Calculated properties

Formula & Space group & Case & Method & Remark & Result \\
\hline
gaseous GaH2(AsH3) & - & name: (arsine)dihydridogallium & binary-encounter-Bethe (BEB) theory on G0W0 levels//ωB97X-D3(BJ) & not checked against measurements & electron-impact ionization rate coefficient (Maxwellian electrons, kT = 2 eV) 9.3e-16 m³/s; electron-impact ionization rate coefficient (Maxwellian electrons, kT = 3 eV) 4.7e-15 m³/s; electron-impact ionization rate coefficient (Maxwellian electrons, kT = 5 eV) 2.2e-14 m³/s; electron-impact ionization rate coefficient (Maxwellian electrons, kT = 10 eV) 8.9e-14 m³/s \\
OH-covered amorphous HfO2 (6.7 nm⁻²) at a HF coverage of 0.8 nm⁻² & - & removal of one surface atom as H2O(g), surface unit cell of 1.20 nm² & r2SCAN+rVV10 & not checked against measurements; a rebuilt layer, which a real surface needn't reach; an upper bound; one patch of a glass that a learned potential made & removal energy (at the easiest site found, with any ligands taken from the surface) 1.53 eV \\
single Co adatom on Ta(110) with Si in a quarter of its top layer & - & - & transition-state theory on RPBE with r2SCAN+rVV10's prefactor & not checked against measurements; the adatom is metastable, as it's lower once it enters or rearranges the surface; probably depends on the cell's size; the added element's arrangement is assumed & rate per path of hopping in the easiest direction (25 °C) 1.1e-06 s⁻¹; rate per path of hopping in the easiest direction (100 °C) 0.0068 s⁻¹; rate per path of hopping in the easiest direction (250 °C) 140 s⁻¹; rate per path of hopping in the easiest direction (400 °C) 34000 s⁻¹ \\
the aqueous cleavage of the Si-O bond of Si(OH)3-OCH3 (a cluster model of deposited SiO2) by water (helped by H3PO4) & - & 3 further explicit waters, etchant at 1 mol/L, associative path & r2SCAN-D4/SMD//B3LYP-D4 & this method missed its lab check; in ωB97M-V/SMD it lies below a neighboring minimum, so is no barrier from that side & Gibbs energy of the second transition state relative to the separated reactants (Si-O breaks and H transfer, 25 °C) 54.6 kJ/mol \\
Nb3Al & Pm-3n & rearranged defect that began as N on Nb's site & LAK + defect scattering theory & not checked against measurements; the lattice has imaginary phonons in one or more functionals; may not be converged with the cell's size; a host atom left its site as it relaxed; may depend on the cell's size & residual resistivity in the dilute limit 64.8 μΩ cm per at.% \\
surface-bound AlH2Cl on aluminum-terminated NiAl(100) & - & - & r2SCAN+rVV10//rev-vdW-DF2 & the same calculation in rev-vdW-DF2 missed its lab check on binding energies & harmonic free energy of adsorption at 10 Pa (200 °C) -1.71 eV; harmonic free energy of adsorption at 10 Pa (300 °C) -1.46 eV; harmonic free energy of adsorption at 10 Pa (400 °C) -1.21 eV \\
an adlayer of Cp on Mo/Si-terminated tetragonal MoSi2(110) & - & 1.61 nm² cell & RPBE//rev-vdW-DF2 & not checked against measurements; the surface itself rearranges; a forced packing, past saturation & mean formation energy per adsorbate (5.6 per nm², against CH4(g) and H2(g)) 8.10 eV \\
rhodium segregated at the Cu(111)∥Ru(0001) coincidence interface & - & one solute per 0.72 nm² of interface, lattice-matched at 13:12 surface cells with a 16.1° twist, mismatch strain of -2.7% and -2.7% taken up by Ru & r2SCAN & not checked against measurements; an idealized interface, with no sites tried inside the Ru; the conductor would break within itself first & free-surface segregation energy from a substitutional site in bulk Cu (negative if bound) (solute on the Cu fracture surface) 0.09 eV \\
amorphous In-Zn oxide (In:Zn = 1:5) & - & O atom (neighbours Zn at 1.97 Å (which has 4 O), Zn at 1.99 Å (4 O), Zn at 2.01 Å (4 O), Zn at 2.03 Å (4 O)), defect-free, quenched sample 3, 1 eV broadening, energy scale calibrated to ZnO's measured peak & LAK with a full core hole on r2SCAN geometries & such values missed their lab check; a learned potential made the glass & onset of the O K-edge absorption (where the cross-section reaches 0.25 Mb) 532.10 eV; centroid of the O K-edge absorption (over 528 to 548 eV) 538.46 eV; peak energy of the O K-edge absorption (1st of 2 peaks) 534.5 eV; peak energy of the O K-edge absorption (2nd of 2 peaks) 537.8 eV \\
hydroxylated α-cristobalite SiO2(101) (single silanols, 4.9 OH/nm²) & - & band of the bend of OH bonded to Si (mixed with the Si-O stretch of OH bonded to Si; motion of the slab's own bonds; the lower in wavenumber of 2 such; one mode per cell) at the reacting site before the step O-SiMe3* + [AlMe2(OiPr)]2 → O-Al2Me3(OiPr)2* + SiMe4 (earlier: SiMe3(NMe2) binds at O-H and loses NMe2 as HNMe2), 1.6 nm² supercell & PBEsol & not checked against measurements & infrared intensity (per cell, field normal to the surface) 9.8 km/mol \\
isolated (10-10)-oriented La2O3 film with 5 cation layers, taken from the hexagonal P-3m1 structure & - & hkl relative to a 3.9 Å × 3.9 Å × 6.1 Å cell, unpassivated & r2SCAN+rVV10 & not checked against measurements & spacing between cation layers 1 and 2 (counted from the face with the higher vacuum level) 3.348 Å; spacing between cation layers 2 and 3 (counted from the face with the higher vacuum level) 3.432 Å; spacing between cation layers 3 and 4 (counted from the face with the higher vacuum level) 3.432 Å; spacing between cation layers 4 and 5 (counted from the face with the higher vacuum level) 3.346 Å \\
bare (001) surface of C54-TiSi2 & - & intact adsorbed W(NtBu)2(NMe2)2, adsorption density 0.64 nm⁻² & r2SCAN on r2SCAN+rVV10 geometries & the thin slab distorts; the surface is metastable, as it has a lower form; partly dissociated, with a bond stretched by over 18%; a bond of the surface opens & work function with the adsorbate 3.51 eV \\
AbA/BcB/CaC/AbA/CaC/BcB-stacked 6-layer WS2 & - & site order: bottom to top, uppercase = anion & rev-vdW-DF2 & not checked against measurements & spacing between the facing atomic planes of layers 1 and 2 (from the bottom) 3.052 Å; spacing between the facing atomic planes of layers 2 and 3 (from the bottom) 3.051 Å; spacing between the facing atomic planes of layers 3 and 4 (from the bottom) 3.051 Å; spacing between the facing atomic planes of layers 4 and 5 (from the bottom) 3.051 Å; spacing between the facing atomic planes of layers 5 and 6 (from the bottom) 3.052 Å \\
amorphous In-Ga-Zn-O (In:Ga:Zn = 2:3:1) & - & O atom (bonded to 1 In and 2 Ga; to 2 In and 1 Ga without the defect; 3.57 Å from the defect) at an O vacancy (charge +2; the missing O was bonded to 1 In and 2 Ga; nearest metals In at 1.9 Å, Ga at 2.5 Å, Ga at 2.6 Å, Ga at 3.0 Å and Ga at 3.3 Å) & r2SCAN & such values missed their lab check; a learned potential made the glass & quadrupole coupling C_Q of ¹⁷O 5.96 MHz; field-gradient asymmetry η 0.22 \\
Cu2Al3 & P-3m1, #164 & - & PBEsol on rescaled r2SCAN geometries & not checked against measurements & bulk ballistic conductance per area at 300 K (along [0001]) 0.572 ×10¹⁵ S/m² \\
GaAl3P4 & P-43m, #215 & oxygen-on-phosphorus substitution (O_{P}), atomically ordered alloy & DD-RSH-CAM & a charge may not be stable; this method missed its lab check & transition level above valence band (+1/0) 1.72 eV; transition level below conduction band (+1/0) 0.74 eV; transition level above valence band (0/-1) 1.87 eV; transition level below conduction band (0/-1) 0.59 eV \\
diamond(111) surface, 1 ML H (one per top C atom) & - & etch step (*C)3CH + Cl(g) → (*C)3C• + HCl(g) (Cl• taking H), surface unit cell of 0.88 nm² & r2SCAN+rVV10 & this method missed its lab check on barriers; no saddle was found; semilocal DFT tends to lower or remove radicals' barriers; the gas has taken charge in one state, which semilocal DFT tends to put too low & activation barrier (from the adsorbed state) 1.03 eV \\
gaseous MgCp(NCO) & - & name: (cyclopentadienyl)(isocyanato)magnesium & binary-encounter-Bethe (BEB) theory on G0W0 levels//ωB97X-D3(BJ) & this method missed its lab check & peak total electron-impact ionization cross section 18.5 Å² \\
gas-phase oxidative addition MoHCp(CO)2 + CH3OH → MoH2(CH3O)Cp(CO)2 & - & - & ωB97X-D3(BJ) & - & activation entropy at 298 K and 1 bar (from separated reactants, singlet path) -172.3 J/(mol K); zero-point contribution to the activation enthalpy (from separated reactants, singlet path) -6.1 kJ/mol \\
cubic In2O3 & - & gallium–gallium defect pair (Ga_{In}–Ga_{In}), charge +1, spin 1/2, on the In site with 6 O at a mean 2.18 Å and the In site with 6 O at a mean 2.19 Å, about C1 symmetry, nucleus: Ga with 5 O at 1.90 to 2.06 Å, part of the defect, 2.75 Å from the atom with the most spin & DD-PBE0 on HSE06 geometries & the sign means little, as η is near 1 & quadrupole coupling eQVzz/h of ⁶⁹Ga 13.6 MHz \\
wurtzite ZnO(10-10) face after fluorination to 11.9 F atoms per nm² & - & F atom (bonded to C; one of 6 alike) of intact adsorbed hexafluoroacetylacetone (enol), adsorption density 0.75 nm⁻² & r2SCAN ΔSCF on r2SCAN+rVV10 geometries & its lab check passed, but had no case like this; the surface is metastable, as it has a lower form; at best metastable, as a reacted form is lower; a bond of the surface opens & core-level F 1s binding energy (from the vacuum level of the adsorbate-free surface, calibrated to one measured line) 694.57 eV \\
sphalerite-structure ZnO:Mn (25 at.% of cations) & - & stress-free, Zn36Mn12O48 SQS supercell, one configuration & LDA & the same calculation in HSE06 missed its lab check; an electronic state is unsure; a structure has almost no gap, so the k-mesh may be too coarse & theoretical band gap (counting any defect levels) 0.00 eV \\
amorphous In-Ga-O with In:Ga = 1:2 & - & O atom (of a hydroxyl; neighbours Ga at 1.85 Å (which has 4 O), In at 2.35 Å (6 O), In at 2.49 Å (6 O); H at 1.013 Å; 1.01 Å from the defect) at interstitial H (charge +1; as a hydroxyl; nearest metals Ga at 2.4 Å, In at 2.8 Å, Ga at 2.8 Å, In at 3.0 Å and Ga at 3.1 Å), spectral broadening 1 eV, measured ZnO peak used as the energy calibration standard & LAK with a full core hole on r2SCAN geometries & such values missed their lab check; a learned potential made the glass & onset of the O K-edge absorption (where the cross-section reaches 0.25 Mb) 533.41 eV; centroid of the O K-edge absorption (over 528 to 548 eV) 539.53 eV; peak energy of the O K-edge absorption (1st of 5 peaks) 535.6 eV; peak energy of the O K-edge absorption (2nd of 5 peaks) 538.0 eV; peak energy of the O K-edge absorption (3rd of 5 peaks) 540.0 eV; peak energy of the O K-edge absorption (4th of 5 peaks) 542.9 eV \\
adsorbate-free rutile-type SnO2(110) & - & ordered monolayer of the phosphonic acid C8H19O3P (R-PO(OH)2 → RPO3H* + H*, R = octyl, H* on a surface anion), 4.66 × 10¹⁴ molecules/cm², 2 per cell & rev-vdW-DF2 & this kind of calculation missed its lab check; sensitive to the slab's thickness; such tilts were far too large; not every molecule is bonded to the surface; a proton has passed between the heads, so the equation gives their average form & mean tilt of the tails from the surface normal 31.5 degrees \\